DFT results

Crystal	Case	Method	Remark	Result
HCOOH(ads) → HCOO(ads) + H(ads) on Me-amd-precovered (2.4 nm⁻²) Ru(10-15)	1.69 nm² cell, Me-amd: N,N'-dimethylacetamidinate	rev-vdW-DF2	this method missed its lab check on clean surfaces' barriers	activation energy (Ea) relative to the adsorbed reactant state 0.24 eV; transition-state energy relative to the separately adsorbed products 1.43 eV
dissociation of CH₃O* into CH₃* and O* on the Si-terminated HfSi(210) surface (lattice parameters b < c < a)	-	RPBE//rev-vdW-DF2	a structure isn't fully relaxed	activation energy (Ea) relative to the adsorbed reactant state 1.66 eV